First-principles data

We ran HSE06 + spin-orbit coupling on Al0.5625Ga0.4375N/Al0.75Ga0.25N on AlN(0001) (remark: this method failed a lab check: barrier for holes) and found that its VBO (Al0.5625Ga0.4375N relative to Al0.75Ga0.25N) is 0.228 eV.

We ran a dielectric-dependent hybrid + spin-orbit coupling on BaHf0.5Ti0.5O3/SrZrO3 on SrZrO3(001) and found that its VBO (BaHf0.5Ti0.5O3 relative to SrZrO3) is 0.498 eV, its calculated bandgap of BaHf0.5Ti0.5O3 is 4.174 eV and its calculated bandgap of SrZrO3 is 5.925 eV.

When the SrTiO3/NaTa0.25Sb0.75O3 heterojunction on NaTa0.25Sb0.75O3(001) is calculated with a dielectric-dependent hybrid + spin-orbit coupling, the VBO (SrTiO3 relative to NaTa0.25Sb0.75O3) is 1.098 eV, the calculated bandgap of SrTiO3 is 3.566 eV and the calculated bandgap of NaTa0.25Sb0.75O3 is 4.698 eV.

When the Mg0.25Zn0.75O/ZnO heterojunction on In0.3125Ga0.6875N(0001) is calculated with HSE06 + spin-orbit coupling (remark: this method failed a lab check: barrier for holes), the VBO (Mg0.25Zn0.75O relative to ZnO) is -0.203 eV.

When the β-Al1.5Ga0.5O3/β-Al1.25Ga0.75O3 heterojunction on β-Al1.5Ga0.5O3(001) is calculated with a dielectric-dependent hybrid + spin-orbit coupling (remark: this method failed a lab check: barrier for holes), the VBO (β-Al1.5Ga0.5O3 relative to β-Al1.25Ga0.75O3) is -0.092 eV.

When the PbZrO3/LaScO3 heterojunction on PbZrO3(001) is calculated with a dielectric-dependent hybrid + spin-orbit coupling, the VBO (PbZrO3 relative to LaScO3) is 0.754 eV, the calculated bandgap of PbZrO3 is 3.495 eV and the calculated bandgap of LaScO3 is 6.038 eV.

We ran a dielectric-dependent hybrid + spin-orbit coupling on the PbHfO3/BaSnO3 heterojunction on SrHfO3(001) and found that its VBO (PbHfO3 relative to BaSnO3) is 1.243 eV, its calculated bandgap of PbHfO3 is 3.588 eV and its calculated bandgap of BaSnO3 is 3.259 eV.

We ran a dielectric-dependent hybrid + spin-orbit coupling on the CaSnO3/KTaO3 heterojunction on Sr0.5Pb0.5TiO3(001) and found that its VBO (CaSnO3 relative to KTaO3) is -0.550 eV, its calculated bandgap of CaSnO3 is 5.129 eV and its calculated bandgap of KTaO3 is 3.836 eV.

We ran a dielectric-dependent hybrid + spin-orbit coupling on AgNbO3/NaNbO3 on NaNbO3(001) and found that its VBO (AgNbO3 relative to NaNbO3) is 1.110 eV, its calculated bandgap of AgNbO3 is 2.098 eV and its calculated bandgap of NaNbO3 is 3.531 eV.

When the In0.625Al0.375P/Ge0.9375Sn0.0625 heterojunction on Ge(110) is calculated with HSE06 + spin-orbit coupling, the VBO (In0.625Al0.375P relative to Ge0.9375Sn0.0625) is -1.299 eV, the calculated bandgap of In0.625Al0.375P is 2.075 eV and the calculated bandgap of Ge0.9375Sn0.0625 is 0.482 eV.

When β-In0.25Ga1.75O3/β-Al0.25Ga1.75O3 on β-Ga2O3(001) is calculated with a dielectric-dependent hybrid + spin-orbit coupling (remark: this method failed a lab check: barrier for holes), the VBO (β-In0.25Ga1.75O3 relative to β-Al0.25Ga1.75O3) is 0.007 eV.

We ran a dielectric-dependent hybrid + spin-orbit coupling on β-Al0.5In0.5GaO3/β-Ga2O3 on β-Al0.5In0.5GaO3(010) (remark: this method failed a lab check: barrier for holes) and found that its VBO (β-Al0.5In0.5GaO3 relative to β-Ga2O3) is 0.131 eV.